Calculated properties

## ordered Hg₀.₅Zn₀.₅S in Pna2₁, #33, (010) face, slab thickness = 7.9 Å
r2SCAN results
ionization potential: 6.20 eV

## WSSe in Pm, #6
r2SCAN+D3(BJ) results
a: 5.594 angstrom
lattice parameter b: 3.234 angstrom
lattice constant c: 6.682 angstrom
mass per unit volume: 8.468 g/cm3
mean distance to the closest neighbouring atom: 2.443 angstrom
β angle of the conventional unit cell: 107.0 °

## zirconium molybdenum nitride ZrMoN₂ in P6̄m2, #187, sulfur dopant on a nitrogen site (next to 3 Mo and 2 Zr), 1 out of 16
LDA results
remark: doubtful: it includes the strain energy of another functional's geometry
substitution energy: 1.53 eV

## MgCr2Te4 in I41/amd, Co substituting for Cr, 1 in 8
vdW-DF2 results
calculated HOMO-LUMO gap: 0.152 eV